Simulation summary

We ran r²SCAN on Cm(OH)3 in P63/m and found that its number of electrons in occupied 6d states per curium atom is 1.1, its centroid of the occupied Cm 6d PDOS (VBM set to zero) is -3.49 eV, its number of electrons in occupied 5f states per curium atom is 7.1, its centroid of the occupied Cm 5f PDOS (VBM set to zero) is -0.49 eV, its oxygen 2p occupation number per atom is 4.9 and its band center ε_2p − E_VBM of occupied O states is -3.15 eV.
We ran r²SCAN on Ru3CoCa2B4 in P-4m2 and found that its cobalt 3d occupation number per atom is 7.9, its Co 3d-band center vs. EF (occupied states) is -1.84 eV, its ruthenium 4d occupation number per atom is 7.4, its Ru 4d-band center vs. EF (occupied states) is -3.03 eV, its boron 2p occupation number per atom is 2.4 and its B 2p-band center vs. EF (occupied states) is -3.48 eV.
When SnPd4Sb in C2/m is calculated with r²SCAN, the antimony 5s occupation number per atom is 1.6, the Sb 5s-band center vs. EF (occupied states) is -9.95 eV, the antimony 5p occupation number per atom is 3.2 and the Sb 5p-band center vs. EF (occupied states) is -4.20 eV.
When V5B2S in I4/mcm is calculated with r²SCAN, the vanadium 3d occupation number per atom is 4.0, the V 3d-band center vs. EF (occupied states) is -2.42 eV, the boron 2p occupation number per atom is 2.7, the B 2p-band center vs. EF (occupied states) is -4.06 eV, the sulfur 3p occupation number per atom is 4.3 and the S 3p-band center vs. EF (occupied states) is -7.28 eV.
We ran r²SCAN on SnScAgS3 in Pnma and found that its silver 4d occupation number per atom is 9.8, its band center ε_4d − E_VBM of occupied Ag states is -3.76 eV, its scandium 3d occupation number per atom is 1.6, its tin 5s occupation number per atom is 1.7, its band center ε_5s − E_VBM of occupied Sn states is -5.98 eV and its tin 5p occupation number per atom is 2.0.
We ran r²SCAN on LaIrAuGa2 in P4/nmm and found that its lanthanum 5d occupation number per atom is 2.0, its La 5d-band center vs. EF (occupied states) is -2.69 eV, its lanthanum 4f occupation number per atom is 0.2, its La 4f-band center vs. EF (occupied states) is -1.79 eV, its iridium 5d occupation number per atom is 8.1 and its Ir 5d-band center vs. EF (occupied states) is -2.56 eV.
When Ni8V2Ge in C2/m is calculated with r²SCAN, the vanadium 3d occupation number per atom is 3.9, the V 3d-band center vs. EF (occupied states) is -2.60 eV, the nickel 3d occupation number per atom is 8.8, the Ni 3d-band center vs. EF (occupied states) is -2.26 eV, the germanium 4s occupation number per atom is 1.5 and the Ge 4s-band center vs. EF (occupied states) is -9.93 eV.
When HgPb3O3 in R-3 is calculated with r2SCAN+rVV10, the lead 6s occupation number per atom is 1.7, the band center ε_6s − E_VBM of occupied Pb states is -6.00 eV, the lead 6p occupation number per atom is 1.3, the band center ε_6p − E_VBM of occupied Pb states is -2.60 eV, the mercury 5d occupation number per atom is 10 and the band center ε_5d − E_VBM of occupied Hg states is -5.86 eV.
When YMgGe in I4/mmm is calculated with r²SCAN, the yttrium 4d occupation number per atom is 2.2, the Y 4d-band center vs. EF (occupied states) is -1.91 eV, the germanium 4s occupation number per atom is 1.5, the Ge 4s-band center vs. EF (occupied states) is -8.41 eV, the germanium 4p occupation number per atom is 3.6 and the Ge 4p-band center vs. EF (occupied states) is -2.12 eV.
We ran r²SCAN on Au2ThGd in Pmn21 and found that its thorium 5f occupation number per atom is 0.5, its Th 5f-band center vs. EF (occupied states) is -2.17 eV, its gold 5d occupation number per atom is 9.5 and its Au 5d-band center vs. EF (occupied states) is -5.32 eV.
We ran r2SCAN+rVV10 on MgHo2Se4 in Fd-3m and found that its holmium 5d occupation number per atom is 1.8, its selenium 4p occupation number per atom is 4.9 and its band center ε_4p − E_VBM of occupied Se states is -1.80 eV.
We ran r2SCAN+rVV10 on KY2I7 in Cmmm and found that its potassium 3p occupation number per atom is 6.0, its band center ε_3p − E_VBM of occupied K states is -14.13 eV, its yttrium 4d occupation number per atom is 1.8, its iodine 5p occupation number per atom is 5.4 and its band center ε_5p − E_VBM of occupied I states is -1.93 eV.
When Zr3S4 in P-1 is calculated with r²SCAN, the zirconium 4d occupation number per atom is 3.0, the sulfur 3p occupation number per atom is 4.6 and the S 3p-band center vs. EF (occupied states) is -4.83 eV.
We ran r2SCAN+rVV10 on C32H34N4O6 in P-1 and found that its carbon 2p occupation number per atom is 2.8, its band center ε_2p − E_VBM of occupied C states is -4.90 eV, its hydrogen 1s occupation number per atom is 0.7, its band center ε_1s − E_VBM of occupied H states is -5.46 eV, its oxygen 2p occupation number per atom is 4.5 and its band center ε_2p − E_VBM of occupied O states is -3.85 eV.
We ran r2SCAN+rVV10 on C4H8N2OS in P21/c and found that its nitrogen 2p occupation number per atom is 3.8, its band center ε_2p − E_VBM of occupied N states is -6.12 eV, its sulfur 3p occupation number per atom is 4.4 and its band center ε_3p − E_VBM of occupied S states is -1.06 eV.
When PbLiNaCl4 in Imma is calculated with r2SCAN+rVV10, the lead 6s occupation number per atom is 2.0, the band center ε_6s − E_VBM of occupied Pb states is -5.93 eV, the lead 6p occupation number per atom is 1.3, the chlorine 3p occupation number per atom is 5.6 and the band center ε_3p − E_VBM of occupied Cl states is -1.93 eV.